According to PBEsol, Mg3ZnS4 (No. 166) (pressure: 6 GPa) has a directionally averaged hole effective mass (harmonic mean) of 0.934 mₑ. According to MACE-MPA-0 (machine-learned potential), Ru2PtNiSi4 (No. 6) has a ΔH_f of -0.63 eV/atom.